According to r²SCAN, Al₄P₂AsSb (No. 25) (+1.5% uniaxial strain along [100], other dimensions held) has a calculated direct band gap of 1.147 eV.

According to MACE-MPA-0 (machine-learned potential), Ni₂Pd₂GeSi₃ (No. 6) (-0.75% uniaxial strain along [001]) has a volume of 13.7 Å³ per atom.

According to WC, SnCd₂Se₂Te (No. 156) (at 1.5 GPa) has a density of states within about 0.2 eV of the Fermi energy of 0.141 states/eV per atom.

At the PBEsol level, VNbLi₂O₆ (No. 146) shows a volume of 10.3 Å³ per atom.